Simulation summary

Formula & Space group & Method & Calculated E_gap [eV] \\
\hline
Hg2Cd2S3Se & P3m1 & r2SCANh & 0.8 \\